Computed values

crystal; space group; method; remark; result
GdYCu4; No. 44; DFT (r2SCAN); -; "highest magnetic moment on any atom 7.12 μ_B; unsigned degree of spin polarisation at EF 4 %"
Mn3B; No. 140; DFT (r2SCAN); -; "highest magnetic moment on any atom 3.06 μ_B; volume magnetization μ0M 0.00 T; unsigned degree of spin polarisation at EF 0.0 %; E(lowest non-FM order) − E(FM) -227 meV per magnetic atom"
Co2U5O12; No. 2; r2SCAN+U; the magnetic order is undecided; "highest magnetic moment on any atom 2.58 μ_B; volume magnetization μ0M 0.00 T; E(lowest non-FM order) − E(FM) -1 meV per magnetic atom"
LiFe2WO6; No. 43; r2SCAN+U; -; "highest magnetic moment on any atom 3.89 μ_B; volume magnetization μ0M 0.00 T; E(lowest non-FM order) − E(FM) -10 meV per magnetic atom"